Computed values

ordered Hg$_{0.375}$Zn$_{0.625}$S$_{0.75}$Te$_{0.25}$ (P3m1) by r2SCAN+rVV10+SOC -> formation energy -0.58 eV per atom
Cd$_{4}$SnS$_{5}$ (R$\bar{3}$m) by TPSS -> electronic DOS in a window of about ±0.2 eV centered on the Fermi energy 0.068 states/eV per atom
BAlN$_{2}$ (Pca2$_{1}$) by HSE06@PBE -> calculated lowest direct bandgap 6.032 eV
ScB4N5 (I-4) by r2SCAN -> direction-averaged hole mass m$_{h}$ (harmonic mean) 1.578 m_e
Al$_{3}$SbAs$_{2}$ (P$\bar{3}$m1) by rVV10 -> electronic DOS in a window of about ±0.2 eV centered on the Fermi energy 0.363 states/eV per atom
Sn$_{2}$Cd$_{3}$STe$_{4}$ (C2/m) by r2SCAN -> electronic DOS in a window of about ±0.2 eV centered on the Fermi energy 0.114 states/eV per atom
TaFeB$_{2}$ (Pnma) by PBEsol -> electronic DOS in a window of about ±0.4 eV centered on the Fermi energy 0.559 states/eV per atom
Sc$_{5}$PtAu$_{4}$ (P4/mmm) by r2SCAN -> electronic DOS in a window of about ±0.2 eV centered on the Fermi energy 0.634 states/eV per atom
Cr$_{3}$Ni (Pm$\bar{3}$n), +1% equibiaxial strain in (001) by PET-OMat-S (machine-learned potential) -> strain energy E$_{s}$ 2.784 meV/atom, half-trace of the in-plane stress tensor (compression negative) 3.934 GPa
Sc$_{4}$FeSeS$_{2}$ (P2/m) by SevenNet-l3i5 (machine-learned potential) -> VRH shear modulus G 36.53 GPa, Young's modulus E in the Hill approximation 94.93 GPa, Voigt-Reuss-Hill Poisson ratio ν$_{VRH}$ 0.299, longitudinal acoustic velocity (polycrystalline average) 5.525 km s⁻¹, polycrystalline transverse sound velocity 2.956 km s⁻¹, Debye temperature Θ$_{D}$ from the average sound velocity 369.6 K
Sc$_{2}$Rh$_{6}$B (Fm$\bar{3}$m) by PET-MAD-S 1.6 (machine-learned potential) -> incompressibility 203 GPa
Ni$_{2}$AuZn (I4/mmm), -0.75% equibiaxial strain in (001) by PBEsol+DMFT -> largest long-lived d-shell local moment in the paramagnetic state 0.189 μ_B, largest instantaneous d-shell moment m$_{inst}$ 0.968 μ_B, mass enhancement m*/m 1.828
AgSb$_{2}$BiSe$_{6}$, atomically thin sheet by HSE06@PBE (remark: doubtful) -> conduction band minimum below the vacuum level 4.62 eV
V$_{2}$MoGe$_{2}$ (P4/mbm), +2% equibiaxial strain in (110) by HSEsol -> V/N 14.2 Å3/atom
ordered Ga$_{0.25}$Al$_{0.75}$P (P$\bar{4}$3m) by PBEsol -> direction-averaged hole mass m$_{h}$ (harmonic mean) 0.312 m_e
BaMgAsO$_{4}$F (C2/c) by SevenNet-0 (machine-learned potential) -> wavenumber of the lowest-lying optical phonon at the Brillouin zone centre (negative if imaginary) 40.75 1/cm